Calculated properties

reaction Ni(tmeda)Cl2* → Ni(tmeda)Cl* + Cl* on Ni/Si-terminated NiSi(111) precovered with 2.6 Si per nm², 1.54 nm² cell, tmeda: tetramethylethylenediamine by rev-vdW-DF2 (remark: the surface itself rearranges; further bonds break past the saddle) → d$_{TS}$(Ni-Cl), breaking bond 3.08 Å, magnitude of the TS imaginary frequency with the slab atoms held fixed 59 cm-1, transition-state net Bader charge of the adsorbate -0.82 e, zero-point vibrational energy correction to the forward reaction barrier 0.00 eV
the reaction AlCl2* + NiCl2* → AlCl3* + NiCl* on Al-terminated NiAl(100) by rev-vdW-DF2 (remark: the saddle has no imaginary mode on a rigid slab; the saddle is only one stage's, and another may be higher; DFT didn't follow the whole path) → d$_{TS}$(Ni-Cl), breaking bond 2.36 Å, Al–Cl distance in the transition state, forming bond 3.42 Å, transition-state net Bader charge of the adsorbate -3.04 e, zero-point vibrational energy correction to the forward reaction barrier -0.01 eV